Crystal, Symmetry, Method, Result
CaCrLi2O4, "I-42m, no. 121", HSE, magnitude of the largest Cr magnetic moment within atomic spheres 1.56 μ_B
B2Br2I4, "Pm, no. 6", r2SCAN+rVV10, m*_DOS (electrons) 3.4 m₀; N_C (300 K) 1.6e+20 per cm³; splitting between the lowest and second-lowest conduction bands 0.23 eV; effective mass of a hole (m*_h) 1.8 m₀; hole density-of-states effective mass 4.7 m₀; effective density of states for holes at room temperature 2.5e+20 per cm³